Simulation summary

* CrTa2N3 (P-6): DFT-PBEsol ΔEf -1.0 eV per atom
* CoMn3Y (R-3m): DFT-PBE ΔEf 0.2 eV per atom